DFT results

Task: estimate the r²SCAN+rVV10 result for a NdGa$_{2}$ (10$\bar{1}$2)/cubic CdSe (100) junction.
Answer: shortest interatomic distance across the interface 2.67 Å and interfacial dipole shift -1.75 eV